Calculated properties

According to HSE06, the S–vacancy pair (V_Si–S_Si) in diamond cubic silicon (Q = -1, S = 1/2, point group ~Cs) (remark: sensitive to the k-mesh) has a net spin on all the S atoms of 0.01 electrons and a net spin on all the Si atoms of 0.99 electrons.